First-principles data

1. MnSnSe4 in C2/m, sheet, 1 layer: r2SCAN+rVV10 heat of formation -0.5 eV/atom
2. In$_{5}$Cl$_{3}$I$_{2}$ in C2/m, no. 12: LDA (remark: doubtful: it includes the strain energy of another functional's geometry) heat of formation -0.8 eV/atom
3. MgGeAsP in I2$_{1}$2$_{1}$2$_{1}$, no. 24: GGA-PBEsol heat of formation -0.3 eV/atom
4. Ga$_{3}$Ti$_{2}$ in P4/m, no. 83: PET-MAD-S 1.6 (machine-learned potential) heat of formation -0.5 eV/atom
5. AlIn$_{5}$AsP$_{5}$ in R3, no. 146: GGA-PBEsol heat of formation -0.3 eV/atom
6. Tl$_{2}$MgSiSe$_{4}$ in I$\bar{4}$2m, no. 121: PET-MAD-S 1.6 (machine-learned potential) heat of formation -0.8 eV/atom
7. BaSrAl4O8 in Imm2: MACE-MPA-0 (machine-learned potential) heat of formation -3.2 eV/atom
8. Ba2SrO3 in Immm: MACE-MPA-0 (machine-learned potential) heat of formation -2.7 eV/atom
9. Hg$_{2}$Cd$_{2}$MgTe$_{5}$ in Imm2, no. 44: GGA-PBEsol heat of formation -0.4 eV/atom
10. ScRhCu2 in I4/mmm: PET-OMAD-S (machine-learned potential) heat of formation -0.5 eV/atom
11. La4RuCuAu2 in Pmm2: vdW-DF-cx (remark: doubtful: it includes the strain energy of another functional's geometry) heat of formation -0.4 eV/atom
12. TaTiCo5Ru in Pmm2: r²SCAN heat of formation 0.0 eV/atom
13. Ge$_{2}$BiSb$_{3}$Te$_{8}$ in Cm, no. 8: SCAN+rVV10 (remark: doubtful: it includes the strain energy of another functional's geometry) heat of formation -0.1 eV/atom
14. Rh8Sn in I4/mmm: HSE (remark: doubtful: it includes the strain energy of another functional's geometry) heat of formation -0.1 eV/atom
15. Sr2CaAu2 in P4/mbm: BLYP (remark: doubtful: it includes the strain energy of another functional's geometry) heat of formation -0.8 eV/atom
16. Al$_{3}$Zn$_{2}$LiNi$_{3}$Sc$_{3}$ in Imm2, no. 44: HSE heat of formation -0.5 eV/atom
17. InAu$_{3}$Pd$_{2}$ in Fddd, no. 70: GGA-PBEsol heat of formation -0.3 eV/atom
18. Sc$_{6}$P$_{2}$As$_{3}$Sb in C2/m, no. 12: WC (remark: doubtful: it includes the strain energy of another functional's geometry) heat of formation -1.4 eV/atom
19. La2Sc2BiSb in I4mm: r²SCAN heat of formation -0.9 eV/atom
20. V$_{3}$C$_{2}$ in P4/mbm, no. 127: r²SCAN heat of formation -0.5 eV/atom
21. Cd$_{2}$BaRb$_{2}$Se$_{2}$S$_{2}$ in Cm, no. 8: HSE heat of formation -1.3 eV/atom
22. Mg2Cd3Te5 in R3m: r²SCAN heat of formation -0.8 eV/atom
23. Sr3Mg3In8 in Immm: optB88-vdW (remark: doubtful: it includes the strain energy of another functional's geometry) heat of formation -0.4 eV/atom
24. H$_{6}$Cd$_{2}$SeSBr$_{6}$ in P1, no. 1: rev-vdW-DF2 heat of formation -0.5 eV/atom
25. Pt6Ga8Ge in R-3: HSE (remark: doubtful: it includes the strain energy of another functional's geometry) heat of formation -0.7 eV/atom
26. LaTe2S in Cmcm, sheet, 1 layer: optB88-vdW heat of formation -1.3 eV/atom
27. SnCd$_{2}$Ag$_{2}$Au$_{4}$ in C2/m, no. 12: r2SCAN+SOC (remark: doubtful: it includes the strain energy of another functional's geometry) heat of formation -0.1 eV/atom
28. Hf5Zr3N8 in P2/m: SevenNet-l3i5 (machine-learned potential) heat of formation -1.8 eV/atom
29. TaSn$_{2}$VTe$_{5}$Se$_{3}$ in Pm, no. 6: vdW-DF-cx (remark: doubtful: it includes the strain energy of another functional's geometry) heat of formation -0.3 eV/atom
30. PdPb2 in I4/mcm: LDA (remark: doubtful: it includes the strain energy of another functional's geometry) heat of formation -0.2 eV/atom
31. FeNb2O6 in C2/m: SCAN+rVV10 (remark: doubtful: it includes the strain energy of another functional's geometry) heat of formation -2.6 eV/atom
32. Hg$_{3}$SSe$_{2}$ in Cmc2$_{1}$, no. 36: WC (remark: doubtful: it includes the strain energy of another functional's geometry) heat of formation -0.2 eV/atom